Simulation summary

Formula & Symmetry & System & Method & ΔH_f [eV/atom] & measured \\
\hline
CePt2Si & Cmcm & - & DFT-r2SCAN & -1.20 & - \\
ZnAl2S4 & R3m & - & r²SCANh & -1.11 & - \\
orthorhombic Cs4KGdTe4 & I222 & - & DFT-PBE & -1.17 & - \\
monoclinic SrSiO2Se & Cm & - & r²SCAN+rVV10 & -2.59 & - \\
UCI & C2/m & - & r²SCAN+rVV10 & -0.74 & - \\
Tl2SnAs2O6 & P-3m1 & - & r²SCAN+rVV10 & -1.37 & - \\
monoclinic LiBO2 & P21/c & - & DFT-PBE & -2.39 & formation enthalpy = -1032.2 kJ/mol, or -2.6745 eV/atom (298.15 K) \\
cubic MnTiF6 & Fm-3m & - & DFT-r2SCAN & -3.41 & - \\
NiMn2Se4 & Fd-3m & - & DFT-r2SCAN & -0.66 & - \\
hexagonal LuBeGa & P63/mmc & - & DFT-r2SCAN & -0.47 & - \\
orthorhombic BiCdO2Br & Cmcm & - & r²SCANh & -1.22 & - \\
orthorhombic TlMnZrF7 & Cmcm & - & r²SCAN+U & -3.35 & - \\
CaMg3(CO3)4 & R32 & - & DFT-r2SCAN & -2.26 & formation enthalpy = -4529.6 kJ/mol, or -2.3473 eV/atom (huntite, 298.15 K) \\
Pd4Te3 & R-3m & - & r²SCAN+rVV10 & -0.30 & - \\
rhombohedral PrAlO3 & - & - & DFT-HSE06 & -3.38 & - \\
Mo3N2 & I4/mmm & - & DFT-PBE & -0.26 & - \\
Nb2CS MAX phase & - & - & DFT-PBE & -0.83 & - \\
orthorhombic Tl2GeO3 & Pnma & - & DFT-r2SCAN & -1.30 & - \\
rhombohedral MgNiF6 & R-3 & - & r²SCAN+U & -2.41 & - \\
triclinic Na8Li15F23 & P-1 & - & r²SCAN+rVV10 & -3.05 & - \\
rhombohedral LiBiF6 & R-3 & - & DFT-r2SCAN & -2.36 & - \\
Sr4Fe4O11 & Cmmm & - & DFT-r2SCAN & -2.35 & - \\
CaGeN2 & R-3m & - & DFT-r2SCAN & -0.49 & - \\
cubic Lu3InN4 & Pm-3m & - & DFT-r2SCAN & -1.49 & - \\
tetragonal NaFeO2 & I-42d & - & PBE+U & -1.78 & Na2Fe2O4 (phase not stated): formation enthalpy = -1330.5 kJ/mol (298 K) \\
rhombohedral Pb2MnTe2I2 & R-3m & - & r²SCAN+rVV10 & -0.57 & - \\
cubic Ba2TbSbO6 & Fm-3m & - & DFT-r2SCAN & -2.95 & - \\
Na3Cr2H9 & P-3m1 & - & DFT-r2SCAN & -0.19 & - \\
monoclinic Li7Ni2Cl11 & C2/m & - & r²SCAN+U & -1.71 & - \\
triclinic Cu2BI5 & P1 & ISPIN = 1 & HSE06+D3 & -0.12 & - \\
NiS3 & P4/nmm & - & DFT-PBE & -0.08 & - \\
hexagonal UPdSn & P63mc & - & DFT-r2SCAN & -0.55 & - \\